Calculated properties

At the r2SCAN+rVV10 level, an individual Al ad-atom on Al(111) whose topmost layer has one in four atoms replaced by Pb (remark: the adatom is metastable, as it's lower once it enters or rearranges the surface; the added element's arrangement is assumed) shows a distance to the nearest Al atom (at its lowest site) of 2.73 Å, a height above the clean surface's outermost atom (at its lowest site) of 0.77 Å, a Bader charge (at its lowest site) of 0.09 e and a magnitude of its Hirshfeld spin moment (at its lowest site) of 0.00 μB.